crystal, space group, case, functional, remark, result
NiIr11, "P-6m2, #187", "Cu_Ir center (site 5 of 6), dopant: Cu, 9.09%", WC, -, N(E) within ~0.4 eV of EF 1.251 states/eV per atom
ReMoS2Te2, "Imm2, #44", -, DFT-PBE, -, N(E) within ~0.4 eV of EF 0.410 states/eV per atom
Sn2GeSi, "R3m, #160", "Sb_Sn center (next to 1 Ge and 3 Si), dopant: Sb, 6.25%", vdW-DF2, -, N(E) within ~0.4 eV of EF 0.156 states/eV per atom
Mo6WC7, "P-6m2, #187", -, SCAN, -, N(E) within ~0.4 eV of EF 0.201 states/eV per atom
C15 ZrV2, Fd-3m, "neutral Zr vacancy, 24-atom cell", DFT-PBEsol, -, N(E) within ~0.4 eV of EF 1.466 states/eV per atom
ZrCo2, Fd-3m, -, DFT-r2SCAN, -, N(E) within ~0.4 eV of EF 1.159 states/eV per atom
Al5CuMoW, "P4/mmm, #123", -, DFT-PBE, -, N(E) within ~0.4 eV of EF 0.177 states/eV per atom
rock-salt InN, Fm-3m, -, PW91, doubtful, N(E) within ~0.4 eV of EF 0.042 states/eV per atom
Nb3HfC4, "R-3m, #166", "neutral V_Nb center (site 1 of 2), 32 atoms per supercell", DFT-r2SCAN, -, N(E) within ~0.4 eV of EF 0.280 states/eV per atom
melonite (NiTe2), -, "Pt_Ni center, 1/9 substitution", DFT-PBE, -, N(E) within ~0.4 eV of EF 0.509 states/eV per atom
Hf4C3N, Pm-3m, -, DFT (LDA), -, N(E) within ~0.4 eV of EF 0.177 states/eV per atom; alloy formation enthalpy from the Fm-3m parent compounds HfN and HfC -51.93 meV per atom
AuSb2, Pa-3, "Bi substituting for Sb, 1 in 16", DFT-r2SCAN, -, N(E) within ~0.4 eV of EF 0.396 states/eV per atom
TaNbAl6, C2/m, "neutral Al vacancy (next to 8 Al, 2 Nb and 2 Ta), 24-atom cell", DFT-PBEsol, -, N(E) within ~0.4 eV of EF 0.360 states/eV per atom
CuBa, "P6_3/mmc, #194", -, DFT-PBE, "doubtful: the average over energy may be far from the value at the Fermi level itself, and can even change the other way", N(E) within ~0.4 eV of EF 0.784 states/eV per atom
MoGeSi, "I4mm, #107", "Al_Si center, 1/9 substitution", DFT-PBEsol, doubtful, N(E) within ~0.4 eV of EF 0.203 states/eV per atom
Mo2Nb, "P-3m1, #164", "Ta_Nb center, dopant: Ta, 16.7%", revTPSS, -, N(E) within ~0.4 eV of EF 0.560 states/eV per atom
TiTa3O8, P2/m, -, PW91, -, N(E) within ~0.4 eV of EF 0.445 states/eV per atom; spin polarization around the Fermi energy 14.77 %; maximum site-projected spin moment 0.340 μB
Al3Co, "P4/mmm, #123", "Zn_Co center, 1/8 substitution", DFT-PBEsol, -, N(E) within ~0.4 eV of EF 0.481 states/eV per atom
NiNbSi, "F-43m, #216", -, DFT-PBE, doubtful, N(E) within ~0.4 eV of EF 0.836 states/eV per atom
Zr5C2N3, "R-3m, #166", "P_C center, dopant: P, 25%", DFT-r2SCAN, -, N(E) within ~0.4 eV of EF 0.279 states/eV per atom
VOCl, "Pmmn, #59", "Co_V center, dopant: Co, 25%", DFT (LDA), -, N(E) within ~0.4 eV of EF 0.814 states/eV per atom; spin polarization around the Fermi energy 34.53 %; total spin magnetic moment of the cell 7.283 μB; maximum site-projected spin moment 2.147 μB
Pb4C3Ge, "P-4m2, #115", "B_C center (site 1 of 2), dopant: B, 8.33%", DFT-r2SCAN, "doubtful: the average over energy may be far from the value at the Fermi level itself, and can even change the other way", N(E) within ~0.4 eV of EF 0.157 states/eV per atom
NbTa5C3, "P1, #1", "neutral Nb_C center (next to 1 Nb and 5 Ta), 36 atoms per supercell", DFT-PBEsol, -, N(E) within ~0.4 eV of EF 0.438 states/eV per atom
ScLi3, "Pm-3m, #221", -, DFT-PBE, -, N(E) within ~0.4 eV of EF 1.257 states/eV per atom; G_VRH 5.72 GPa; isotropic Young's modulus in the Voigt–Reuss–Hill (VRH) scheme 15.79 GPa; νH 0.380